[r2SCAN-D4//ωB97X-D3(BJ)] gas-phase ion-pair dissociation e⁻ + ReO2Cl2 → ReOCl2⁺ + O⁻ + e⁻ (remark: not checked against measurements; a ground state's spin is unsure): thermochemical threshold Eth(0 K) = 13.41 eV
[B2GP-PLYP-D3(BJ)//ωB97X-D3(BJ)] gas-phase ion-pair formation e⁻ + TaCl4(OPh) → TaCl4⁺ + OPh⁻ + e⁻ (remark: not checked against measurements): thermochemical threshold Eth(0 K) = 8.31 eV
[PBE0-D3(BJ)//ωB97X-D3(BJ)] the gas-phase dissociative ionization e⁻ + N2H2 → N2H + H⁺ + 2 e⁻, parent molecule: diazene: thermochemical threshold Eth(0 K) = 16.14 eV
[B2GP-PLYP-D3(BJ)//ωB97X-D3(BJ)] gas-phase ion-pair formation e⁻ + hfac → CF3CCHC(O)CF3⁺ (rearranged) + O⁻ + e⁻, parent molecule: the neutral radical of the hexafluoroacetylacetonato ligand (remark: not checked against measurements): thermochemical threshold Eth(0 K) = 12.20 eV
[CCSD(T)//ωB97X-D3(BJ)] gas-phase dissociative ionization e⁻ + RuCpMe → RuMe⁺ + Cp + 2 e⁻ (remark: not checked against measurements; a large triples correction; a ground state's spin is unsure): thermochemical threshold Eth(0 K) = 11.67 eV
[CCSD(T)//ωB97X-D3(BJ)] gas-phase EI fragmentation pathway VO2Br + e⁻ → VO2 + Br⁺ + 2e⁻ (remark: not checked against measurements; some of this molecule's thresholds have a large triples correction): thermochemical threshold Eth(0 K) = 15.57 eV
[ωB97M-V//ωB97X-D3(BJ)] the gas-phase dissociative ionization e⁻ + HNsBu2 → CH3CH2CHNHCH(CH3)CH2CH3⁺ + CH3 + 2 e⁻, parent molecule: di-sec-butylamine: thermochemical threshold Eth(0 K) = 8.35 eV
[r2SCAN-D4//ωB97X-D3(BJ)] gas-phase dissociative ionization e⁻ + triaz → (CH3)2CHNNNC(CH3)2 + H⁺ + 2 e⁻, parent molecule: the neutral radical of the 1,3-diisopropyltriazenido ligand (remark: not checked against measurements): thermochemical threshold Eth(0 K) = 15.38 eV
[r2SCAN-D4//ωB97X-D3(BJ)] gas-phase ion-pair formation e⁻ + SbH2(SiMe3) → SbH(SiMe3)⁺ (rearranged) + H⁻ + e⁻ (remark: not checked against measurements): thermochemical threshold Eth(0 K) = 9.57 eV
[r2SCAN-D4//ωB97X-D3(BJ)] gas-phase dissociative electron attachment e⁻ + ReO3Me → ReO3⁻ + CH3 (remark: not checked against measurements): thermochemical threshold Eth(0 K) = 0.16 eV
[B2GP-PLYP-D3(BJ)//ωB97X-D3(BJ)] SiF2⁺ formation from gas-phase SiHF2 (e⁻ + SiHF2 → SiF2⁺ + H + 2e⁻) (remark: not checked against measurements): thermochemical threshold Eth(0 K) = 12.39 eV
[PBE0-D3(BJ)//ωB97X-D3(BJ)] the gas-phase dissociative ionization e⁻ + AlMe2(dmae) → AlMe2 + dmae⁺ (rearranged) + 2 e⁻, dmae: 2-dimethylaminoethoxo (remark: not checked against measurements): thermochemical threshold Eth(0 K) = 10.58 eV